Calculated properties

Formula	Method	Remark	Result
Sc3Si5/CdZnTe2(001) contact	r²SCAN	-	interfacial energy σ -0.139 J/m^2
Gd3Si5 on InAlAs2(001)	r2SCAN with HSE06 band edges	this method failed a lab check: a barrier's change between two contacts on one III–V crystal; this method failed a lab check: a barrier's change between two nitrides or other such compounds on Si or Ge; 4f levels left out	n-type Schottky barrier 0.364 eV; p-type Schottky barrier 0.996 eV
tetragonal lanthanum copper oxysulfide (001) covered by cubic calcium(100), lattice match 2	r2SCAN+rVV10 with HSE06 band edges	this method failed a lab check: a barrier's change between two metals on one substrate	n-type Schottky barrier 1.45 eV; p-type Schottky barrier 1.41 eV
hexagonal tantalum disulfide (0001) grown on tetragonal SmSF(001)	r2SCAN+rVV10	-	shortest film–substrate distance 3.39 Å; interface dipole barrier 0.0311 eV
emplectite BiCuS2(001) covered by cubic hafnium nitride (100)	r2SCAN+rVV10 with HSE06 band edges	this method failed a lab check: a barrier's change between two metals on one substrate	n-type Schottky barrier 0.216 eV; p-type Schottky barrier 0.986 eV
tetragonal InGaAs2(100) [zincblende (110)] grown on cubic magnesium ditelluride (110)	r2SCAN+rVV10	-	work of separation 0.740 J/m^2; shortest film–substrate distance 2.64 Å; interface dipole barrier -0.163 eV
D0a TaNi3(100) grown on tetragonal manganese(II) fluoride (100)	r2SCAN+rVV10	-	shortest film–substrate distance 1.96 Å; interface dipole barrier -0.597 eV
rock-salt lithium fluoride (100) with a cubic magnesium sulfide (100) overlayer	r2SCAN+rVV10 with HSE06 band edges	-	band offset VBM(MgS) − VBM(LiF) 4.99 eV; band offset CBM(MgS) − CBM(LiF) -3.02 eV